Simulation summary

1. molybdenum hemicarbide [Pbcn], B interstitial migration, highest saddle point on the [001] migration path, B adjacent to 6 Mo: DFT (r2SCAN) closest B-Mo contact 1.93 angstrom, distance between the B atom and the closest Mo site of the perfect lattice 1.43 angstrom, B jump distance 3.02 angstrom